First-principles data

Within HSE06 on r²SCAN geometries, a Ga atom (bonded to 4 O; 3.71 Å from the defect) at an O vacancy holding one H (charge +1; as H on metal; the missing O was bonded to 2 Ga and 2 Zn; nearest metals Ga at 1.8 Å, Ga at 1.9 Å, Zn at 2.6 Å, Zn at 3.3 Å and Zn at 3.6 Å) in low-density a-InGaZnO4 model with ρ = 5.24 g·cm⁻³ (remark: such values missed their lab check; a learned potential made the glass) is found to have a ⁷¹Ga C_Q of -12.3 MHz.